Computed values

HSE06@PBE predicts that half-Heusler lithium zinc phosphide (ε = +1% along [001], all other strain components zero) has a computed band gap of 1.90 eV. In experiments on unstrained LiZnP (F-43m), the band gap is 2.04 eV (direct).
GGA-PBEsol predicts that Ti₃NbIrCu₅ (space group Amm2) (8 GPa) has a volume of 13.2 Å³/atom.
LDA gives ilmenite CdSnO3 (space group R-3) (+3% uniaxial strain along [0001]) an electron effective mass of 0.18 m_e.
GGA-PBE predicts that YInN₂ (space group P4/mmm) has a volume of 14.0 Å³/atom.